Calculated properties

r²SCAN+U+rVV10 predicts that monoclinic CrBiKCl6 (C2/c) has an E_VBM − E_VBM(opposite spin) of 1.96 eV and a CBM offset between the two spin channels of 0.92 eV.

r²SCAN+U gives monoclinic Y2CeRb3O6 (C2/m) an E_VBM − E_VBM(opposite spin) of 3.02 eV and a CBM offset between the two spin channels of 0.06 eV.